First-principles data

According to r2SCAN + Landauer transport, the B-doped Σ19 (116)[1-10] symmetric tilt grain boundary of bcc Mo (interstitial, 1.63 solute atoms per nm²) (remark: this method missed its lab check on pure metals' clean boundaries; may not be converged) has a specific resistance added to the clean boundary's of -0.059 fΩ m², a specific resistance of 0.792 fΩ m², a mean electron reflection probability of 49.4 % and a Landauer conductance per area of 0.6243 ×10¹⁵ S/m².